{"compound": "Sr₂CuO₂Br₂", "space_group": "I4/mmm", "method": "PBE0", "theoretical least direct gap [eV]": 4.18}
{"compound": "Mn3Ta2O8", "space_group": "I41/a", "system": "on the r2SCAN+U structure", "method": "LC-ωPBE", "theoretical least direct gap [eV]": 9.33}